DFT results

We ran MACE-MPA-0 (machine-learned potential) on PdNiSn$_8$ in C222 and found that its shear modulus (Hill average) is 18.04 GPa and its Young's modulus (Hill average) is 48.90 GPa.
When ScTaS$_2$ in P$\bar{3}$m1 is calculated with SevenNet-l3i5 (machine-learned potential), the shear modulus (Hill average) is 70.19 GPa, the Young's modulus (Hill average) is 177.8 GPa, the elastic constant C11 is 187.1 GPa, the elastic constant C12 is 81.64 GPa, the elastic constant C13 is 86.90 GPa and the elastic constant C33 is 277.8 GPa.
We ran MACE-MPA-0 (machine-learned potential) on Mn$_2$PtPdNi$_4$ in Pmmm and found that its shear modulus (Hill average) is 86.19 GPa, its Young's modulus (Hill average) is 223.0 GPa, its Poisson's ratio (Hill average) is 0.294, its longitudinal speed of sound in a polycrystal is 5.307 km/s, its transverse speed of sound in a polycrystal is 2.868 km/s and its elastic Debye temperature is 407.4 K.
We ran SevenNet-0 (machine-learned potential) on Cd3SSeTe in P3m1 and found that its shear modulus (Hill average) is 11.58 GPa, its Young's modulus (Hill average) is 31.72 GPa, its elastic constant C11 is 57.43 GPa, its elastic constant C12 is 31.53 GPa, its elastic constant C13 is 30.33 GPa and its elastic constant C33 is 65.42 GPa.